DFT results

crystal & case & method & remark & result \\
\hline
an O vacancy near the interface of nitrided SiO2 on the polar faces of 4H-SiC & 5.5 Å into the amorphous SiO2 from interface 1, the Si face, (0001), of 4H-SiC against nitrided SiO2, at a site bonded to 2 Si & TASK & one site in one model; shallow levels aren't counted & thermodynamically stable charge state over the entire 4H-SiC band gap 0.00 e \\
hydroxylated monoclinic HfO2(-111) surface (2.3 terminal OH/nm², 2.3 bridging OH/nm²) & Cl atom (in C3H7Cl2Si; bonded to Si; accepting an H bond from O) of reacted Si(nPr)Cl3 (split into C3H7Cl2Si (on Hf and O) and Cl (on Hf)), surface coverage 0.76 nm⁻² & r2SCAN ΔSCF on r2SCAN+rVV10 geometries & its lab check passed, but had no case like this; other products may be lower & binding energy E_b of the chlorine 2p3/2 level with respect to the vacuum level of the surface without adsorbates (calibrated to one measured line) 205.11 eV \\